When Mn₅Cr (Amm2) is calculated with MEAM (force field), the elastic-constant Debye temperature TD is 321.6 K.
We ran SevenNet-0 (machine-learned potential) on Ga₃PdNi₂Mg₃ (P6̄) (remark: doubtful: it relaxed to a cell whose proportions differ from the given one's by over 8%) and found that its elastic-constant Debye temperature TD is 233.7 K.